According to r2SCAN, 14H-SiC (P3m1) (-0.8% uniaxial strain along [1-100]) has a CBM effective mass of 0.46 mₑ. Experimentally, unstrained SiC (phase not stated) has an electron mass of 0.6 m_e.